First-principles data

With r2SCAN+rVV10, we obtain for a free-standing HfO₂ slab (parent phase: polar orthorhombic Pca21, orientation: (011), cation layers: 8) (polar along c, each face carrying 3 HCl per 37 Å² surface cell) (remark: not checked against measurements; it may have no barrier to the lower form; only metastable) a change from the bulk in the spacing between cation layers 7 and 8 (counted from the polarization's positive face) of 0.6 %.

With r2SCAN+rVV10, we obtain for a free-standing ZrO₂ slab (parent phase: polar orthorhombic Pca21, orientation: (101), cation layers: 8) (c as the polar axis, 1 surface oxygen exchanged one-for-one for NH on each side per 37 Å² cell) (remark: not checked against measurements; it may have no barrier to the lower form; only metastable) a change from the bulk in the spacing between cation layers 7 and 8 (counted from the polarization's positive face) of -13.4 %.